crystal & symmetry & system & theory & remark & theoretical bandgap energy [eV] \\
\hline
trigonal FeCo$_5$Pd$_2$(11-20) & P3m1 & d$_{slab}$ = 3.8 Å & HSE06 & - & 0.00 \\
orthorhombic ScCu$_2$Si(001) & Cmcm & d$_{slab}$ = 6.3 Å & HSE06 & - & 0.00 \\
ZrAuZn$_2$ & - & (110) film, ~9 Å thick, outermost Zn replaced by Ga & HSE06 & - & 0.00 \\
FeCo3Ni8 & P-31m & (10-10) surface, 11.0 Å film & GAM & - & 0.00 \\
tetragonal Sr$_2$Pd$_4$As$_3$(100) & I-4m2 & d$_{slab}$ = 6.4 Å & r2SCAN+D3(BJ)-ATM & - & 0.00 \\
Ir$_3$Si & - & (101) film, ~11 Å thick, outermost Ir replaced by Ru & HSE06 & - & 0.00 \\
cubic Cs$_2$SiH$_6$(110) & Fm-3m & d$_{slab}$ = 5.9 Å & LDA & - & 1.57 \\
monoclinic Ba$_3$IrO$_6$ & C2/m & - & HISS & not the ground state & 2.32 \\
monoclinic Fe$_3$Ir$_8$(100) & C2/m & d$_{slab}$ = 8.1 Å & HSE06 & - & 0.00 \\
tetragonal Tl$_2$CdGeS$_4$(001) & I-42m & d$_{slab}$ = 9.7 Å & r2SCAN & - & 0.00 \\
tetragonal Mg$_2$Zn$_2$Al(100) & P4/mbm & d$_{slab}$ = 9.9 Å & r2SCAN & - & 0.00 \\
tetragonal Zn$_2$SnGeAs$_4$(100) & I-4 & d$_{slab}$ = 8.6 Å & HSEsol & - & 0.60 \\
tetragonal WGe$_2$ (tungsten digermanide) & I4/mmm & - & HSEsol & - & 0.00 \\
GeSi2 & I41/amd & (101) surface, 15.2 Å film, hydrogen-capped & LDA & - & 0.78 \\
tetragonal Cs$_2$VF$_4$(001) & I4/mmm & d$_{slab}$ = 7.3 Å & HSE06 & not the ground state & 1.67 \\
tetragonal FeAlO$_4$(110) & I4$_1$md & d$_{slab}$ = 8.7 Å & HSEsol & not the ground state & 1.37 \\
tetragonal VZnGa$_2$(100) & I-4m2 & d$_{slab}$ = 9.1 Å & HSE06 & - & 0.00 \\
tetragonal YFe$_2$BSi(100) & I4mm & d$_{slab}$ = 3.7 Å & HISS & - & 0.00 \\
orthorhombic SrY$_3$In$_2$(110) & Pmc2$_1$ & d$_{slab}$ = 14.0 Å & HSE06 & - & 0.00 \\
orthorhombic TiV$_2$C$_2$ & Immm & - & optB86b-vdW & - & 0.00 \\
tetragonal Mg$_2$Rh(110) & I4/mmm & d$_{slab}$ = 6.7 Å & WC & - & 0.00 \\
cubic Y$_2$AuZn(110) & Fm-3m & d$_{slab}$ = 10.0 Å & HSE06 & - & 0.00 \\
trigonal Ca$_3$STe$_2$(11-20) & P-3m1 & d$_{slab}$ = 6.4 Å & HSE06 & - & 1.87 \\
monoclinic Sr$_2$AlGeP(010) & P2$_1$/m & d$_{slab}$ = 12.7 Å & HSE06 & - & 0.80 \\